Computed values

Crystal	Space group	Theory	Remark	Heat of formation [eV per atom]	measured
monoclinic ordered Hf0.25Zr0.25Ti0.5Ge0.5Si1.5	C2	LAK	doubtful: it includes the strain energy of another functional's geometry	-0.33	-
ScInAlN3	P3m1	PET-OMAD-S (machine-learned potential)	-	-1.01	-
hexagonal Ca3S2Se	P-6m2	GGA-PBEsol	-	-2.09	-
hexagonal SSe2Zn3	P6_3mc	PET-OMAD-S (machine-learned potential)	-	-0.71	-
cubic O2Sn	Pa-3	LAK	doubtful: it includes the strain energy of another functional's geometry	-1.93	O2Sn (rutile, P42/mnm): formation enthalpy = -138.8 kcal/mol, or -2.006 eV/atom
tetragonal AlBLi2S4	I-4	r²SCAN	doubtful: it includes the strain energy of another functional's geometry	-1.19	-
orthorhombic NbSi4Ti	F222	AM05	doubtful: it includes the strain energy of another functional's geometry	-0.71	-
trigonal C2NTa6	P312	GGA-PBE	-	-0.72	-
orthorhombic MoOS3W	Amm2	GGA-PBEsol	-	-0.80	-
phi-AgIn2	I4/mcm	WC	doubtful: it includes the strain energy of another functional's geometry	-0.03	-
triclinic ordered Si0.5Ge0.5S2O6	P-1	RPBE	doubtful: it includes the strain energy of another functional's geometry	-1.10	-
InBNP	P3m1	PW91	doubtful: it includes the strain energy of another functional's geometry	-0.22	-
trigonal Ge2S5Sc2	P-3m1	PET-MAD-S 1.6 (machine-learned potential)	doubtful: it includes the strain energy of another functional's geometry	-1.27	-
orthorhombic AlTi	Pmmm	AM05	doubtful: it includes the strain energy of another functional's geometry	-0.20	AlTi (L10 (γ), P4/mmm): formation enthalpy = -75.3 kJ/mol (298 K)
tetragonal In3Sn	I4/mmm	revPBE	-	0.03	-
monoclinic GeN2OSi	Cm	SevenNet-l3i5+D3(BJ) (machine-learned potential)	-	-1.13	-